First-principles data

Calculations on a loss peak (mostly the O-H stretch of hydrogen-bonded OH bonded to Si) in the infrared difference spectrum (after less before, reacting groups only, field normal to the surface, 20 cm-1 line width) of the step O-HfCl3* + MeNH2 → O-HfCl2(NHMe)* + HCl (earlier: HfCl4 binds at O-H and loses Cl as HCl) on hydroxylated (101) face of α-cristobalite SiO$_2$ with 4.9 OH nm⁻² present as single silanols (supercell cross-section 1.6 nm²) with r2SCAN+rVV10 (remark: such values missed their lab check in r2SCAN+rVV10; the product may have lower forms) yield a harmonic normal-mode frequency of 3634 cm⁻¹.
Calculations on the band of the bend of OH bonded to two Hf (the highest in wavenumber of 5 such; one mode per cell) at the reacting site before the step O-H* + MoO2Cl2 → O-MoO2Cl* + HCl on amorphous HfO2 with 6.7 OH per nm² (1.2 nm² cell) with rev-vdW-DF2 (remark: such values missed their lab check in r2SCAN+rVV10; one small patch, and a learned potential made the glass) yield a harmonic normal-mode frequency of 941 cm⁻¹.